Simulation summary

DFT-r2SCAN predicts that InGaZnO4 (R3m) with Ge on 11.1% of the Zn sites (1.4×10²¹ cm⁻³) (crystal with Ga and Zn in separate layers, periodic array of neutral dopants, at the undoped r2SCAN lattice, site symmetry m, no spin-orbit coupling) (remark: the same calculation in HSE06 missed its lab check) has an optical effective mass along c (undoped host with as many electrons in rigid bands) of 1.01 m_e and an optical effective mass perpendicular to c (undoped host with as many electrons in rigid bands) of 0.540 m_e.